Calculated properties

At the BEEF-vdW level, a (11-20) film of LiYbPb (about 10 Å thick, with Au for the outermost Li) (remark: doubtful) shows an average DOS within approximately ±0.2 eV of the Fermi level of 0.555 states/eV per atom.